Computed values

Formula, Space group, Case, Theory, Remark, Result
Sr2HfTiO6, Amm2, +2.4% uniaxial strain along [100], DFT-PBEsol, -, "energy relative to the unstrained cell 5.947 meV/atom; uniaxial stress, positive in tension 6.232 GPa"
Na2Bi2S3Te, Cm, "+1.6% uniaxial strain along [100], other dimensions held", PET-OMat-S (machine-learned potential), -, "energy relative to the unstrained cell 0.978 meV/atom; uniaxial stress, positive in tension 0.709 GPa"
BN, P-6m2, "+1.6% biaxial strain in the (0001) plane, other dimensions held", rev-vdW-DF2, -, "energy relative to the unstrained cell 14.50 meV/atom; mean in-plane stress, positive in tension 16.14 GPa"
KNaCo4Se4, C2/m, -1.5% biaxial strain in the (001) plane, SevenNet-l3i5 (machine-learned potential), -, "energy relative to the unstrained cell 1.931 meV/atom; mean in-plane stress, positive in tension -1.084 GPa"
SrPbTi2O6, P4/mmm, -2% biaxial strain in the (001) plane, DFT-PBE, -, "energy relative to the unstrained cell 10.70 meV/atom; mean in-plane stress, positive in tension -7.258 GPa"
beta-cristobalite SiO2, I-42d, "+1.5% biaxial strain in the (001) plane, other dimensions held", DFT-PBE, -, "energy relative to the unstrained cell 0.508 meV/atom; mean in-plane stress, positive in tension 0.691 GPa"
MoSeTe, P-6m2, -3% biaxial strain in the (0001) plane, DFT (LDA), -, "energy relative to the unstrained cell 26.03 meV/atom; mean in-plane stress, positive in tension -6.732 GPa"
ZrMo2O8, -, "2D sheet, +0.5% biaxial strain in its plane", DFT (r2SCAN), -, "energy relative to the unstrained cell 0.162 meV/atom; mean in-plane stress, positive in tension 0.433 N/m"
W2MoO9, Cmmm, -1.6% uniaxial strain along [001], PET-MAD-S 1.6 (machine-learned potential), -, "energy relative to the unstrained cell 6.630 meV/atom; uniaxial stress, positive in tension -9.152 GPa"
TaRuCoAl, P4mm, -0.75% biaxial strain in the (001) plane, PET-OMAD-S (machine-learned potential), -, "energy relative to the unstrained cell 1.817 meV/atom; mean in-plane stress, positive in tension -2.915 GPa"
ZrGeTe, P4/nmm, -2.4% uniaxial strain along [001], r2SCAN+rVV10, -, "energy relative to the unstrained cell 4.358 meV/atom; uniaxial stress, positive in tension -3.095 GPa"
Al2PAs, P-4m2, +1.5% shear strain between [001] and [110], PBE+D3, -, energy relative to the unstrained cell 0.860 meV/atom; shear stress 0.841 GPa
CsCNS, Pnma, +0.5% biaxial strain in the (001) plane, DFT-PBEsol, -, "energy relative to the unstrained cell 0.014 meV/atom; mean in-plane stress, positive in tension 0.102 GPa"
IrPtGeSi, Pm, -0.5% biaxial strain in the (010) plane, PET-OMat-S (machine-learned potential), -, "energy relative to the unstrained cell 0.463 meV/atom; mean in-plane stress, positive in tension -0.999 GPa"
Na8InHg3Pb4, P-6m2, "+3% biaxial strain in the (0001) plane, other dimensions held", DFT (r2SCAN), doubtful: it includes the strain energy of another functional's geometry, energy relative to the unstrained cell 24.11 meV/atom
GaAl3N4, Cm, -1.2% biaxial strain in the (001) plane, DFT-PBEsol, -, "energy relative to the unstrained cell 3.862 meV/atom; mean in-plane stress, positive in tension -4.772 GPa"
Zn2SSe, P3m1, -2.25% uniaxial strain along [0001], PET-OMat-S (machine-learned potential), -, "energy relative to the unstrained cell 3.811 meV/atom; uniaxial stress, positive in tension -2.431 GPa"
TiNiGeSi, Pm, +1.6% biaxial strain in the (001) plane, MACE-MPA-0 (machine-learned potential), -, "energy relative to the unstrained cell 3.382 meV/atom; mean in-plane stress, positive in tension 2.321 GPa"
GeSi2O6, C2, -1.5% biaxial strain in the (001) plane, rigid-ion Morse (force field), -, "energy relative to the unstrained cell 1.483 meV/atom; mean in-plane stress, positive in tension -1.177 GPa"
Sn3Ge6Si, R3m, -0.5% biaxial strain in the (0001) plane, MACE-MPA-0 (machine-learned potential), -, "energy relative to the unstrained cell 0.456 meV/atom; mean in-plane stress, positive in tension -0.562 GPa"
Nb2O5, Cmmm, +2.4% uniaxial strain along [100], WC, -, "energy relative to the unstrained cell 5.736 meV/atom; uniaxial stress, positive in tension 5.619 GPa"
BaSrTiSnO6, Pmmm, "+2.4% biaxial strain in the (100) plane, other dimensions held", PET-MAD-S 1.6 (machine-learned potential), -, "energy relative to the unstrained cell 17.72 meV/atom; mean in-plane stress, positive in tension 8.511 GPa"
HfTi3Si8, C222, "+2% biaxial strain in the (001) plane, other dimensions held", DFT-PBEsol, doubtful, energy relative to the unstrained cell 12.74 meV/atom
SnSiO4, Cmmm, +0.75% biaxial strain in the (001) plane, DFT-PBEsol, -, "energy relative to the unstrained cell 1.240 meV/atom; mean in-plane stress, positive in tension 3.012 GPa"